Pr3Si2S8Cl [C2/c] by r2SCAN (remark: 4f moments left out) => net magnetic moment 0.0 μB per atom